Calculated properties

- Sc₁₂TiIn₃ [P4/mmm]: r²SCAN formation energy -0.24 eV/atom
- Rh5Sn7 [I4mm]: r²SCAN volume 19.7 Å3/atom
- CaIn2S4 [Cccm]: r²SCAN bulk elastic modulus 40 GPa
- Na₂SrSnS₄ [R3c]: HSE06 calculated minimum direct energy gap 3.37 eV, calculated band-gap energy (incl. SOC) 3.34 eV, calculated smallest same-k valence-to-conduction gap with SOC 3.34 eV [experimental value: band gap 3.12 eV (trigonal)]